First-principles data

When Cu5Cr2O10 (P-1) is calculated with Boltzmann equation in r2SCAN+U, the wave-like tunneling fraction of the lattice thermal conductivity at 300 K from the Boltzmann transport equation with r2SCAN+U is 14.00 % and the mean phonon Γ/ω at 300 K (r2SCAN+U BTE) is 3.90 %. We ran HSE06 on Hf2ZrN4 (Cmcm) and found that its calculated band-gap energy is 0.74 eV. We ran Boltzmann equation in r2SCAN+U on Ca2Co(SO3)3 (P-1) and found that its wave-like tunneling fraction of the lattice thermal conductivity at 300 K from the Boltzmann transport equation with r2SCAN+U is 23.40 % and its mean fractional phonon linewidth ⟨Γ/ω⟩ at T = 300 K from r²SCAN+U is 3.0 %. We ran PBEsol on Sc4Zn (C2/m) and found that its G is 31 GPa and its Young's modulus of elasticity is 79 GPa.